Calculated properties

With HSE06, we obtain for tetragonal CdNaCsSe₂ [#119] a calculated band gap of 2.24 eV.

With r²SCAN, we obtain for tetragonal RhNiCaP₂ [#139] a quadrupole coupling size (Ni) of 6.89 MHz, a highest NQR line (Ni) of 3.45 MHz, a field gradient Vzz (Rh) of 2.97 ×10²¹ V/m² and a field gradient's asymmetry (Rh) of 0.65.